DFT results

compound, space group, system, functional, remark, result
triclinic scandium tantalum oxide Sc4Ta2O11, P-1, -, PBEsol, doubtful, hole effective mass (harmonic mean over directions) 1.872 m0
trigonal O8 S2 Sc1 Tl1, P-3m1, -, r2SCAN, doubtful, hole effective mass (harmonic mean over directions) 3.072 m0
trigonal Ge1 La1 N2 O2 Y1, P3m1, -, PBEsol, -, hole effective mass (harmonic mean over directions) 1.679 m0
BaCu2O2, I41/amd, "+2% uniaxial strain along [100], other dimensions held", optB88-vdW, -, hole effective mass (harmonic mean over directions) 0.951 m0
monoclinic Fe2 O7 P2, P2_1/c, -, r2SCAN, doubtful, hole effective mass (harmonic mean over directions) 8.661 m0
Sr2MnBr6, R-3, -, r2SCAN+rVV10, doubtful, hole effective mass (harmonic mean over directions) 2.363 m0
BeMnS2, I-42d, at 4.5 GPa, r2SCAN, -, hole effective mass (harmonic mean over directions) 1.628 m0; max. atomic spin moment ms 4.215 μB; median ħω of optical transitions 6.746 eV
SbNO2Cl6, Cmmm, -, rev-vdW-DF2, doubtful, hole effective mass (harmonic mean over directions) 1.710 m0
rhombohedral F6 K1 P1, R-3, +3.6% [0001]/[11-20] shear strain, r2SCAN, doubtful: the cell may not be fully relaxed, hole effective mass (harmonic mean over directions) 6.081 m0
In2GaAlP4, R3m, -0.8% biaxial strain in the (0001) plane, LAK, -, hole effective mass (harmonic mean over directions) 0.315 m0
orthorhombic Au2 Ge1 Se3, Cmc2_1, -, r2SCAN+D3(BJ), -, hole effective mass (harmonic mean over directions) 0.729 m0
triclinic H7 N3 O2 Si2, P-1, -, optB86b-vdW, doubtful, hole effective mass (harmonic mean over directions) 7.884 m0
tetragonal zinc scandium aluminum telluride ZnScAlTe4, I-4, -, GAM, -, hole effective mass (harmonic mean over directions) 2.242 m0
C4H16B5NO11, P1, "+1.5% biaxial strain in the (001) plane, other dimensions held", HSE12, doubtful, hole effective mass (harmonic mean over directions) 8.471 m0
CsRb2Au3Sb2, R-3m, -, PBEsol, -, hole effective mass (harmonic mean over directions) 0.413 m0; GH 9.39 GPa; modulus of elasticity (Hill average) 24.33 GPa; elastic tensor component C11 29.76 GPa; elastic tensor component C12 11.18 GPa
orthorhombic barium magnesium oxide BaMg2O3, Immm, -, r2SCAN, -, hole effective mass (harmonic mean over directions) 0.944 m0
monoclinic Hg1 Mg4 Pb1 Se4 Te2, Cm, "biaxial ε∥ = -3%, (010) plane", SCAN+rVV10, -, hole effective mass (harmonic mean over directions) 1.300 m0
orthorhombic C1 Se2, Pnma, -, r2SCAN+D3(BJ), -, hole effective mass (harmonic mean over directions) 1.145 m0
Cd3Zn3SSe5, P3m1, -, PBEsol, -, hole effective mass (harmonic mean over directions) 0.243 m0; GH 19.56 GPa; modulus of elasticity (Hill average) 52.71 GPa; elastic tensor component C11 81.52 GPa; elastic tensor component C12 44.62 GPa
monoclinic Ga5 In1 Se3 Te3, Cm, "(001) biaxial strain, ε∥ = +1%, ε⊥ = 0", vdW-DF-cx, -, hole effective mass (harmonic mean over directions) 0.406 m0
cubic hafnium oxide HfO2, Pa-3, at the lattice parameters of PtO2, PBEsol+U, doubtful, hole effective mass (harmonic mean over directions) 0.941 m0
orthorhombic strontium lead hafnium oxide SrPbHf2O6, Imm2, -, PBEsol, -, hole effective mass (harmonic mean over directions) 1.775 m0; median ħω of optical transitions 6.776 eV
triclinic C9H8ClNO3, P-1, at 6 gigapascals, HSE06+D3, doubtful, hole effective mass (harmonic mean over directions) 4.035 m0
InGa4N5, Cm, at 3 GPa, r2SCAN+rVV10, -, hole effective mass (harmonic mean over directions) 0.363 m0